DFT (r2SCAN) gives SnBaF4 in No. 14 a calculated electronic band gap of 4.69 eV.
r2SCAN+rVV10 predicts that FeCs4S2I2 in No. 12 has a largest local moment of 2.98 μ_B, a volume magnetization μ0M of 0.00 T and an energy advantage of parallel spin alignment over the best alternative arrangement of -357 meV per magnetic atom.